First-principles data

[PBEsol on HSE06 geometries] zircon (ZrSiO4), silicon vacancy (V_Si), charge 0, spin 1, about C1 symmetry, nucleus: Zr with 8 O at 1.97 to 2.37 Å, 4.27 Å from the atom with the most spin (remark: a lower, rearranged state exists; the state is in doubt; the isotropic part lacks core polarization): ⁹¹Zr dipolar hyperfine term T (A∥ = a_iso + 2T) = -0.91 MHz
[PBEsol on rescaled r2SCAN geometries] Ru2Al3 in I4/mmm, interstitial phosphorus (P_i), most stable site, P next to 2 Al and 4 Ru, P taken from PH3 with release of H2 (remark: not checked against measurements): solution energy E_sol excluding zero-point energy = 2.22 eV, ΔE_sol (with r2SCAN ZPE correction) = 2.07 eV
[r2SCAN meta-GGA] TaSi2 in P6222, vacancy-mediated hafnium diffusion, on Ta's site, paired with a vacancy of Ta (remark: not checked against measurements): solute–vacancy binding energy (positive = attractive) = 0.11 eV
[harmonic transition-state theory on optB88-vdW//rev-vdW-DF2] SiH3N(CH3)2* → N(CH3)2* + SiH3* over CoSi(100) terminated by Co and Si, CH2CHCH2 precoverage 3.4 nm⁻², 1.17 nm² cell (remark: the same calculation in rev-vdW-DF2 missed its lab check on clean surfaces' barriers; the layer rearranges into a higher form than its reference, and a lower one may exist; only an estimate, as no saddle converged; may be too fast, as any rise to the separated fragments isn't counted): log10 of the reactive sticking coefficient at 300 °C, neglecting site blocking by the layer = -13.0
[rev-vdW-DF2//r2SCAN+rVV10] clean Ge(111)-(2×2) adatom reconstruction, reaction PH2C(CH3)3(g) → PHC(CH3)3* + H* (dissociative adsorption; PHC(CH3)3 goes to the Ge rest atom and H to the Ge adatom) at an adatom and the nearest rest atom (bare Ge and bare Ge), 1.66 nm² cell (remark: r2SCAN+rVV10 missed its lab check on barriers): activation barrier from the adsorbed state = 0.46 eV, saddle-point energy relative to the separated reactants = -0.16 eV, activation energy of the reverse reaction = 0.57 eV, overall energy barrier (largest rise from any state to a later one) = 0.46 eV
[r2SCAN+rVV10//rev-vdW-DF2] the reaction CF3* → CF2* + F* on Rh(100) (remark: the same calculation in rev-vdW-DF2 missed its lab check): forward barrier E_a,fwd, referenced to the adsorbed reactant = 0.36 eV
[rev-vdW-DF2] adsorbed cyclo-CH(SiH)CHCHCHCH on the Si-terminated (210) surface of HfSi (indexed with b < c < a): longest C-C bond length in the adsorbate = 1.49 Å
[DFT (PBEsol)] adsorbed Bi3 cluster on the basal plane of monolayer 1T-SnS2, lowest form found, unreacted with the surface (remark: the same calculation in r2SCAN+rVV10 missed its lab check; the intact adatom is only metastable): E_b = [n E_adatom/slab − E_cluster/slab − (n − 1) E_slab]/n = 0.88 eV, dissociation energy for loss of one atom as an isolated adatom = 1.68 eV
[rev-vdW-DF2] β-Si3N4(0001) (NH2: 6.0 nm⁻², NH: 6.0 nm⁻²), band of the rock of NH2 bonded to Si (the higher in wavenumber of 2 such; 2 modes per cell) at the reacting site after the step Ru(chd)(CO)3 → Ru(chd)(CO)2* + CO (chd = 1,3-cyclohexadiene), 1.5 nm² cell (remark: not checked against measurements; the product may have lower forms; less sure, as it couples to atoms that were held): surface-normal component of the infrared intensity per cell = 1.7 km/mol
[r2SCAN meta-GGA] Hf0.25Zr0.75O2:Al (12.5 cat%) in the monoclinic P21/c phase with compensating V_O on 3.12% of sites, stress-free, one quasi-random Zr21Hf7Al4O62 cell: mean static k value at fixed strain = 19.6, smallest principal value of ε_r^S (static) = 16.0, median principal value of the static relative permittivity tensor, constant strain = 21.2, largest eigenvalue of the static dielectric tensor at fixed strain = 21.7
[r2SCAN meta-GGA] amorphous In-Ga-Zn-O (In:Ga:Zn = 1:4:1), O atom (bonded to 3 Ga; 3.78 Å from the defect) at an O vacancy holding two H (charge 0; as two H on metals; the missing O was bonded to 3 Ga and 1 Zn; nearest metals Ga at 1.7 Å, Ga at 2.0 Å, Ga at 2.4 Å, Zn at 2.7 Å and Ga at 3.5 Å) (remark: not checked against measurements; a learned potential made the glass; with the core hole its sign may differ): initial-state ΔBE(O 1s) vs. the O mean in the defect-free film = 0.29 eV, O 1s binding energy shift without final-state effects, relative to the same atom in the absence of the defect = -0.01 eV
[DFT (PBEsol)] OH-terminated α-cristobalite SiO2(101) with 4.9 single Si-OH groups per nm², band of the O-H stretch of hydrogen-bonded OH bonded to Si (the higher in wavenumber of 2 such; one mode per cell) at the reacting site after the step Ge-O-H* + HfCl4 → Ge-O-HfCl3* + HCl (earlier: GeCl4 binds at O-H and loses Cl as HCl, then H2O replaces the grafted group's Cl with OH, releasing HCl (three times)), 1.6 nm² cell (remark: not checked against measurements; the product may have lower forms): surface-normal component of the infrared intensity per cell = 440 km/mol